ZnCsPO4(010) slab (Pna21) by r2SCAN+rVV10 => surface energy γ 0.64 J/m^2
Ni3Fe4(221) slab (P-1) by r2SCAN meta-GGA => surface energy γ 2.29 J/m^2
Sr2GaTaO6 (I4/m), (110) surface by r2SCAN+rVV10 => surface energy γ 1.55 J/m^2
Cs5P2I2(010) slab (Cmce) by r2SCAN+rVV10 => surface energy γ 0.25 J/m^2